First-principles data

crystal; space group; functional; result; observed
ordered Ga0.5Al0.5P; No. 115; PBEsol on HSE06 bands+SOC; "electron mobility at 300 K (mean over directions) 231.1 cm²/(V s); electron mobility at 300 K (in the basal plane) 182.0 cm²/(V s); electron mobility at 300 K (along c) 329.3 cm²/(V s); electron mobility at 300 K (in the strained plane, on average) 255.7 cm²/(V s); electron mobility at 300 K (normal to the strained plane) 182.0 cm²/(V s); hole mobility at 300 K (mean over directions) 133.2 cm²/(V s)"; -
AlSb; -; PBEsol on HSE06 bands+SOC; "electron mobility at 300 K (mean over directions) 345.4 cm²/(V s); hole mobility at 300 K (mean over directions) 468.1 cm²/(V s)"; electron mobility = 200 cm²/(V s) (ZnS type), hole mobility = 400 cm²/(V s) (cubic)